Computed values

| Crystal | Symmetry | Theory | Density [g/cm³] | Energy above competing phases [meV/atom] | Cohesive energy [eV/atom] | States at Fermi level [per eV per atom] |
|---|---|---|---|---|---|---|
| tetragonal CmCuPO | P4/nmm | r2SCAN | 9.37 | 18 | 5.30 | 0.37 |